Computed values

* pristine copper (111) substrate, C atom (bonded to O and Co, and to Cu of the surface; one of 2 alike) of intact adsorbed Co(CO)3(NO), adsorbed at a surface density of 1.14 × 10¹⁴ per cm²: r2SCAN+rVV10 C–O bond length 1.15 Å, C–Co bond length 1.78 Å, bond length between adsorbate C and surface Cu 2.46 Å, height relative to the topmost heavy atom of the surface before adsorption 2.5 Å
* NH$_2$/NH-terminated β-Si$_3$N$_4$(0001) with 6.0 NH$_2$ nm⁻² and 6.0 NH nm⁻², C atom (in C2CoNO3; bonded to O and Co; one of 2 alike) of the adsorbed product of the step Co(CO)3(NO) → Co(CO)2(NO)* + CO, adsorbed at a surface density of 0.67 × 10¹⁴ per cm²: r2SCAN+rVV10 (remark: the product may have lower forms) C–O bond length 1.15 Å, C–Co bond length 1.76 Å, height relative to the topmost heavy atom of the surface before adsorption 2.7 Å